Calculated properties

Crystal; Symmetry; Functional; Surface energy σ [J/m2]
PtGeF6(111) surface; #225; DFT-r2SCAN; 0.09